Task: estimate the r²SCAN on HSE06 geometries result for carbon on the nitrogen site adjacent to oxygen on the nitrogen site in wurtzite aluminum nitride (charge +1, spin 1/2, about C1 symmetry, nucleus: Al with 3 N at 1.86 to 1.89 Å and 1 C at 2.04 Å, 2.04 Å from the atom with the most spin).
Answer: ²⁷Al CQ 10.0 MHz and Voronoi atomic spin population ρ 0.082 electrons